DFT results

crystal & space group & functional & formation energy [eV/atom] \\
\hline
monoclinic ordered MgSb1.5As0.5 & C2, #5 & r²SCAN & -0.29 \\
cubic F6LuW & Fm-3m, #225 & PBEsol & -2.76 \\